Calculated properties

According to r2SCAN meta-GGA, BaBi₂F₈ in C2/m has an out-of-plane (⊥ ab) electron effective mass m* of 0.64 m_0, an effective electron mass in the b direction of 1.5 m_0 and a conduction-band effective mass along a of 3.3 m_0.
According to r²SCAN+rVV10, K2Cd2Te2S in C2/m has an effective electron mass in the b direction of 0.20 m_0, an electron eff. mass (7° off the (100) normal) of 0.24 m_0 and an electron effective mass at 7° from the c axis of 0.42 m_0.
At the r²SCAN+rVV10 level, Cs2AgBr2F2 in Cmce shows an electron effective mass m_e* along the c direction of 4.9 m_0, an effective electron mass in the b direction of 4.9 m_0 and a conduction-band effective mass along a of 50 m_0.
At the r²SCAN+U+rVV10 level, KMn₂PdBr₈ in P1̄ shows an electron m* at 6° relative to [111] of 0.73 m_0, an electron m* at 24° relative to [11̄1] of 3.3 m_0 and an electron m* at 28° relative to [101̄] of 15 m_0.
At the r²SCAN+U level, NaCrF6 in Pnma shows an electron effective mass m_e* along the c direction of 5.5 m_0 and an effective electron mass in the b direction of 9.6 m_0.
At the r²SCAN+U+rVV10 level, Tl₂VCl₅F in I4mm shows a m_e* in the ab plane of 6.1 m_0 and an electron effective mass m_e* along the c direction of 3.7 m_0.
According to r2SCAN meta-GGA, Li₃Cr₂TiSe₆ in C2/m has an electron effective mass perpendicular to the bc plane of 0.91 m_0, an electron effective mass m_e* along the c direction of 3.0 m_0 and an effective electron mass in the b direction of 3.2 m_0.
At the r²SCAN+rVV10 level, KMnSb in P4/nmm shows a m_e* in the ab plane of 1.4 m_0 and an electron effective mass m_e* along the c direction of 1.3 m_0.
According to r²SCAN+rVV10, LiSr₂PaS₅ in Cmc2₁ has a conduction-band effective mass along a of 4.5 m_0 and an electron effective mass m_e* along the c direction of 12 m_0.
According to r2SCAN meta-GGA, Ca₇H₁₂I₂ in P6̄ has a m_e* in the ab plane of 3.5 m_0 and an electron effective mass m_e* along the c direction of 2.7 m_0.
At the r2SCAN meta-GGA level, LiSr₂SiO₄F in P2₁/m shows an effective electron mass in the b direction of 0.45 m_0, an electron eff. mass (3° off the (100) normal) of 0.50 m_0 and an electron effective mass at 3° from the c axis of 0.54 m_0.
At the r²SCAN+rVV10 level, C₁₀H₁₆N₂S₄ in P1̄ shows an electron effective mass at 7° from the b axis of 3.4 m_0 and an electron effective mass at 16° from the normal to the ab plane of 11 m_0.
According to r²SCAN+U, Ag2GaCrF8 in Cmmm has a conduction-band effective mass along a of 0.54 m_0, an electron effective mass m_e* along the c direction of 0.64 m_0 and an effective electron mass in the b direction of 0.67 m_0.
According to r²SCAN+rVV10, KGaTe₂ in C2/c has a conduction-band effective mass at 8° from the a axis of 0.31 m_0, an effective electron mass in the b direction of 0.32 m_0 and an electron effective mass at 8° from the normal to the ab plane of 1.6 m_0.
At the r²SCAN+U level, Sr2CoSi2O7 in P-421m shows a m_e* in the ab plane of 0.45 m_0 and an electron effective mass m_e* along the c direction of 0.50 m_0.
At the r2SCAN meta-GGA level, Y3ScC2Se2 in P3m1 shows a m_e* in the ab plane of 0.23 m_0 and an electron effective mass m_e* along the c direction of 0.79 m_0.
According to r2SCAN meta-GGA, Y₂CuTiS₅ in Cmc2₁ has a conduction-band effective mass along a of 3.2 m_0, an electron effective mass m_e* along the c direction of 7.1 m_0 and an effective electron mass in the b direction of 14 m_0.
At the r2SCAN meta-GGA level, Ba2Ti6O11N2 in Cm shows an effective electron mass in the b direction of 0.83 m_0 and an electron effective mass at 21° from the normal to the ab plane of 43 m_0.
According to r2SCAN meta-GGA, Na₆WN₄ in P6₃mc has a m_e* in the ab plane of 5.3 m_0 and an electron effective mass m_e* along the c direction of 1.2 m_0.
According to r2SCAN meta-GGA, CsGaSiO₄ in P6₃ has a m_e* in the ab plane of 0.44 m_0 and an electron effective mass m_e* along the c direction of 0.46 m_0.
At the r²SCAN+U level, Ba₃Mo₂O₂(PO₄)₄ in P1̄ shows an electron effective mass at 2° from the b axis of 8.1 m_0 and an electron eff. mass (2° off the (100) normal) of 30 m_0.
At the r2SCAN meta-GGA level, KPaVO5 in C2/c shows an electron m* at 13° relative to [101] of 3.3 m_0, an effective electron mass in the b direction of 3.7 m_0 and an electron m* at 8° relative to [101̄] of 8.0 m_0.
According to r²SCAN+rVV10, LiH₆I in Immm has an effective electron mass in the b direction of 0.53 m_0, an electron effective mass m_e* along the c direction of 1.4 m_0 and a conduction-band effective mass along a of 1.9 m_0.
At the r²SCAN+rVV10 level, C₁₅H₁₈O₃S₂ in Cc shows an effective electron mass in the b direction of 7.3 m_0 and a conduction-band effective mass along a of 26 m_0.